Calculated properties

Calculations on a single Nb adatom on α-cristobalite SiO2(101) with 2.4 OSiMe3 and 2.4 OH per nm² (adsorbed without reacting with the surface) with HSE06+D3(BJ)//r2SCAN+rVV10 (remark: the same calculation in r2SCAN+rVV10 missed its lab check; an atom lies within the surface; rests on an intact structure that is metastable against reacting with the surface) yield an energy required to remove the adatom from the surface to vacuum as a free atom of 1.07 eV.

Calculations on a lone Au adatom on the CH3-terminated Si(111) surface, one CH3 per top-layer Si atom (adsorbed without reacting with the surface) with GGA-PBEsol (remark: the same calculation in r2SCAN+rVV10 missed its lab check; may include a change of the surface itself; an atom lies within the surface; the intact adatom is only metastable) yield an energy required to remove the adatom from the surface to vacuum as a free atom of 1.22 eV.

Calculations on a single Sn adatom on bare C54-TiSi2(001) (unreacted with the surface) with RPBE (remark: the same calculation in r2SCAN+rVV10 missed its lab check; the thin slab distorts; the surface is metastable, as it has a lower form) yield an energy required to remove the adatom from the surface to vacuum as a free atom of 3.32 eV.

Calculations on an isolated Pd atom adsorbed on the basal plane of single-layer 1T-PtSe2 (adsorbed without reacting with the surface) with HSE06+D3(BJ)//r2SCAN+rVV10 (remark: the same calculation in r2SCAN+rVV10 missed its lab check) yield an energy required to remove the adatom from the surface to vacuum as a free atom of 2.31 eV.